Al3Ta (I4/mmm, No. 139), on the lattice of VAl3 | DFT-PBEsol | density of electronic states g(E) within roughly 0.2 eV on either side of the Fermi level: 0.134 states/eV per atom
Sn2Li5 (R-3m, No. 166) | DFT-PBEsol | density of electronic states g(E) within roughly 0.2 eV on either side of the Fermi level: 0.169 states/eV per atom
tetragonal LaC2, +1.2% biaxial strain in the (001) plane | DFT-r2SCAN | density of electronic states g(E) within roughly 0.2 eV on either side of the Fermi level: 0.336 states/eV per atom | ⟨vF⟩: 7.376 10⁵ m/s | Drude plasma energy ħω_p averaged over directions: 5.661 eV | ħω_p,ab: 5.107 eV | intraband plasma frequency ωp (E ∥ c): 6.633 eV | direction-averaged ρλ: 12.87 10⁻¹⁶ Ω m²
RuTi (Pm-3m), on the lattice of RuAl | PW91 | density of electronic states g(E) within roughly 0.2 eV on either side of the Fermi level: 0.270 states/eV per atom | ⟨vF⟩: 7.162 10⁵ m/s | G_Hill: 129.2 GPa | Young's modulus (Voigt–Reuss–Hill average): 338.1 GPa | C11: 525.1 GPa | C12: 179.4 GPa
ScAl3 (Pm-3m), on the lattice of ScPt3 | DFT-PBE | density of electronic states g(E) within roughly 0.2 eV on either side of the Fermi level: 0.289 states/eV per atom | ⟨vF⟩: 8.096 10⁵ m/s
NiSb (P63/mmc, No. 194), on the lattice of NiAs | DFT-PBEsol | density of electronic states g(E) within roughly 0.2 eV on either side of the Fermi level: 0.290 states/eV per atom | G_Hill: 87.26 GPa | Young's modulus (Voigt–Reuss–Hill average): 239.2 GPa | C11: 400.6 GPa | C12: 310.4 GPa | C13: 244.2 GPa
Be2HgP2 (P-3m1, No. 164) | DFT-r2SCAN | density of electronic states g(E) within roughly 0.2 eV on either side of the Fermi level: 0.206 states/eV per atom
InRb (Fd-3m, No. 227) | DFT-PBEsol (remark: doubtful) | density of electronic states g(E) within roughly 0.2 eV on either side of the Fermi level: 0.165 states/eV per atom
rock-salt NbC (Fm-3m), at 6 GPa | DFT-PBE | density of electronic states g(E) within roughly 0.2 eV on either side of the Fermi level: 0.354 states/eV per atom | ⟨vF⟩: 8.302 10⁵ m/s | Drude plasma energy ħω_p averaged over directions: 7.682 eV | direction-averaged ρλ: 6.984 10⁻¹⁶ Ω m²
AlCo2Ta (P4/mmm, No. 123) | DFT-PBE | density of electronic states g(E) within roughly 0.2 eV on either side of the Fermi level: 0.727 states/eV per atom | ⟨vF⟩: 3.611 10⁵ m/s
Ta2WCN2 (P-6m2) | DFT-PBE | density of electronic states g(E) within roughly 0.2 eV on either side of the Fermi level: 0.269 states/eV per atom
Cu2La (P6/mmm, No. 191) | MS2 | density of electronic states g(E) within roughly 0.2 eV on either side of the Fermi level: 0.604 states/eV per atom | ⟨vF⟩: 5.443 10⁵ m/s
TaTi2C2N (P-3m1) | DFT-PBEsol | density of electronic states g(E) within roughly 0.2 eV on either side of the Fermi level: 0.342 states/eV per atom | G_Hill: 214.4 GPa | Young's modulus (Voigt–Reuss–Hill average): 519.4 GPa | C11: 582.0 GPa | C12: 152.5 GPa | C13: 170.8 GPa
WC-type NbN | RPBE | density of electronic states g(E) within roughly 0.2 eV on either side of the Fermi level: 0.110 states/eV per atom
B2 AlRh, at 3 GPa | DFT (LDA) | density of electronic states g(E) within roughly 0.2 eV on either side of the Fermi level: 0.260 states/eV per atom | ⟨vF⟩: 5.304 10⁵ m/s
MoWTaN3 (P3m1, No. 156) | PW91 | density of electronic states g(E) within roughly 0.2 eV on either side of the Fermi level: 0.451 states/eV per atom